Computed values

formula, functional, remark, ΔrE for separately adsorbed species [eV]
breakdown of Ru(CO)2 already adsorbed on ruthenium (10-15) into Ru(CO)* and CO*, rev-vdW-DF2, this method puts whole depositions too far uphill, -0.23
CH3CH(a) → CH3C(a) + H(a) on the Mo(111) facet, rev-vdW-DF2, not checked against measurements, -0.62